Calculated properties

Al1 In4 P4 Sb1 in Imm2 by SevenNet-l3i5 (machine-learned potential) (remark: without LO-TO splitting) -> highest zone-center phonon 382 cm-1
Si in C2/m by LDA (remark: without LO-TO splitting) -> highest zone-center phonon 543 cm-1 [experimental value: Si (Fd-3m): highest zone-centre phonon = 520 cm⁻¹ (Raman scattering)]
Co3 Fe1 Ni4 in Immm by EAM (force field) (remark: without LO-TO splitting) -> highest zone-center phonon 316 cm-1
dicesium uranyl tetrabromide (Cs2UO2Br4) in C2/m by GGA-PBEsol (remark: without LO-TO splitting) -> highest zone-center phonon 889 cm-1
Pd2 S3 in R-3m by rVV10 (remark: without LO-TO splitting) -> highest zone-center phonon 283 cm-1
In1 N1 Sc1 Y2 in P4/mmm by PET-OMat-S (machine-learned potential) (remark: without LO-TO splitting) -> highest zone-center phonon 422 cm-1
Co1 Ni2 Zn1 in P4/mmm by PET-OMat-S (machine-learned potential) (remark: without LO-TO splitting) -> highest zone-center phonon 268 cm-1
Au1 Ta4 in I4/m by GGA-PBEsol (remark: without LO-TO splitting) -> highest zone-center phonon 183 cm-1